DFT results

Ru2CaGeAs (No. 107)
functional: DFT-HSE06
K_0: 118 GPa